crystal  space group  case  method  remark  result
MnRhGe  P-62m  -  PBEsol  -  magnetic moment 1.3 μB/atom
RuCoNiSi6  P3m1  uniaxial [0001] strain of -1.5%  PBE  -  lattice constant a 3.858 Å; lattice constant c 9.548 Å; density 5.224 g/cm³; mean distance to the nearest neighbour 2.329 Å; shortest distance from Ru to its first shell of neighbours 2.398 Å; longest distance from Ru to its first shell of neighbours 2.498 Å
YNbSe4  P-6m2  on the lattice of ScNbSe4  TPSS  -  density of states within about 0.2 eV of the Fermi level 0.997 states/eV per atom
LiIn3  Pm-3m  lattice fixed to that of YIn3  WC  doubtful  density of states within about 0.2 eV of the Fermi level 0.484 states/eV per atom; mean Fermi velocity 10.09 10⁵ m/s